Compound; Space group; Method; Result
IrSi2; Pnnm; DFT-r2SCAN; "density 8.832 g/cm³; mean distance to the nearest neighbour 2.411 Å; lattice constant a 5.711 Å; lattice constant b 5.794 Å; lattice constant c 2.823 Å; mean distance from Si to its 6 nearest neighbours 2.557 Å"
BeZnSi2Sb3P; P1; DFT-PBEsol; "density 4.697 g/cm³; mean distance to the nearest neighbour 2.328 Å; lattice constant a 5.713 Å; lattice constant b 5.742 Å; lattice constant c 6.939 Å; mean distance from P to its 4 nearest neighbours 2.275 Å"
Ta2PdAu3; P4mm; DFT-r2SCAN; "density 17.38 g/cm³; mean distance to the nearest neighbour 2.799 Å; lattice constant a 3.421 Å; lattice constant c 8.643 Å; mean distance from the Ta site to its 10 nearest neighbours 2.832 Å"
V2NbCN2; Imm2; DFT-r2SCAN; "density 6.299 g/cm³; mean distance to the nearest neighbour 1.957 Å; lattice constant a 5.600 Å; lattice constant b 8.844 Å; lattice constant c 4.999 Å; mean distance from the V site to its first shell of neighbours 2.032 Å"
ZrV2Ru3; P4/mmm; DFT-r2SCAN; "density 9.305 g/cm³; mean distance to the nearest neighbour 2.597 Å; lattice constant a 2.979 Å; lattice constant c 9.982 Å; mean distance from the V site to its 8 nearest neighbours 2.562 Å"
LuCuSi; P63mc; DFT-r2SCAN; "density 8.631 g/cm³; mean distance to the nearest neighbour 2.543 Å; lattice constant a 4.111 Å; lattice constant c 7.008 Å; mean distance from the Si site to its 10 nearest neighbours 2.806 Å"
CdAlAsTe; R3m; DFT-r2SCAN; "density 5.028 g/cm³; mean distance to the nearest neighbour 2.581 Å; lattice constant a 4.237 Å; lattice constant c 21.79 Å; mean distance from the As site to its 4 nearest neighbours 2.554 Å"
Mg8NiRh3; C2/m; DFT-r2SCAN; "density 4.612 g/cm³; mean distance to the nearest neighbour 2.652 Å; lattice constant a 8.869 Å; lattice constant b 8.865 Å; lattice constant c 5.599 Å; β of the conventional cell 113.2 °"